DFT results

| crystal | space group | system | theory | remark | mean electron effective mass [electron masses] |
|---|---|---|---|---|---|
| O<sub>3</sub>RuTi | R3c | - | LDA | - | 2.05 |
| sulvanite Cu3VS4 | P-43m | - | LAK | - | 2.04 |
| HO<sub>2</sub>Sc | Cmc2<sub>1</sub> | 2D form, 1-layer | vdW-DF-cx | doubtful | 0.92 |
| BiSbSeTe2 | P21/m | sheet, 2 layers | PBE+D3 | - | 0.09 |
| InSc2AlO6 | R3 | - | LDA | - | 0.49 |
| AlGa<sub>2</sub>InO<sub>6</sub> | Cm | - | GGA-PBE | - | 0.26 |
| PbCdI4 | P2/m | - | PBE+D3(BJ) | - | 0.51 |
| GeS<sub>2</sub>Se<sub>4</sub>Sn<sub>2</sub> | Cm | 2D form, 1-layer | PBE+D3(BJ) | - | 0.34 |